Calculated properties

PET-OMAD-S (machine-learned potential) gives a (1 1 0)-oriented alpha-Sn surface [Fd-3m, No. 227] (9.2 Å film, hydrogen-capped) a surface energy γ relative to the bulk crystal and gas-phase H2 of 0.497 J m-2.
PBE+D3(BJ) predicts that an arsenic atom occupying a tellurium lattice site (As_Te) (site 1 of 2) in Zr2SSeTe2 [P3m1, No. 156] (1 in 8) has a near-Fermi-level density of states (DOS, window half-width ≈ 0.4 eV) of 0.394 states/eV per atom.
PBE predicts that a (1 1 0)-oriented half-Heusler PbAuY surface (7.1 Å film) has an E_surf of 1.03 J m-2.
PBEsol gives PdTiSi [F-43m, No. 216] a theoretical band gap of 0.82 eV.
PBEsol gives a (100)-oriented film of Ti2SiGe (about 7 Å thick (on the ordered crystal's own axes), with Pt for the outermost Ti) an E_vac − EF of 4.95 eV.
PBEsol+U gives a (0001)-oriented ilmenite TiNiO3 surface (13.8 Å film) a CBM depth below vacuum of 6.57 eV.
PBE+D3(BJ) gives a neutral Na vacancy (3-fold site) in Na6PBi [P-6m2] (24-atom cell) (remark: doubtful: the moment doesn't fit the electron count, so bands are partly filled on this k-mesh) a net spin magnetisation per cell of 0.556 μB and a max. atomic spin moment ms of 0.144 μB.
SevenNet-l3i5 (machine-learned potential) gives a neutral vacant tantalum site (Va_Ta) in TiTaB4 [P6/mmm, No. 191] (24-atom cell, from the pure elements) an E_f of 2.66 eV.